r2SCAN+rVV10 run on Ga3B4P7 (space group I-4m2) finished: reciprocal of the direction-averaged inverse hole effective mass = 0.250 m₀
PBEsol run on Al8P5Sb3 (space group Pm), on the lattice of Ga8P5Sb3 finished: wavenumber of the lowest-lying optical phonon at the Brillouin zone centre (negative if imaginary) = 26.83 cm⁻¹
r2SCAN+D3(BJ) run on Ta₂SrBa₃O₉ (space group #176) finished: static k value = 19.6
HISS run on Ba2GeSe4 (space group Ama2), -0.8% biaxial strain in the (001) plane finished: computed Eg = 3.08 eV
B3LYP run on Al₅GaN₆ (space group #157) finished: computed Eg = 5.74 eV
HISS run on In₂CdPt₉ (space group #164) finished: D(E) averaged from about 0.4 eV below to about 0.4 eV above EF = 0.547 states/eV per atom
r2SCAN run on Pt₃Nb (space group #221) finished: lattice parameter along the a axis = 3.974 Å, density ρ = 17.95 g/cm³, mean NN distance = 2.810 Å, shortest Nb–neighbor distance in the first coordination shell = 2.810 Å, longest Nb bond length in the first coordination shell = 2.810 Å
PBEsol run on CaHOF (space group #160) finished: wavenumber of the lowest-lying optical phonon at the Brillouin zone centre (negative if imaginary) = 231.1 cm⁻¹, direction-averaged optical dielectric constant = 2.321, static refractive index n(0) averaged over directions = 1.523, Δn (ne − no) = -0.057
HSE06 run on K2HfCl2Br4 (space group C2/m) finished: computed lowest direct band-gap energy E_dir = 4.420 eV
HSE06 run on Ca2Zn5O7 (space group R3m) finished: computed Eg = 2.48 eV
HSEsol run on Y₂SeH₄ (space group #166) finished: average volume per atom = 12.1 A^3/atom
PBEsol run on In₂AgIr (space group #47) (remark: without LO-TO splitting) finished: maximum zone-center phonon frequency (no LO-TO splitting) = 179 cm⁻¹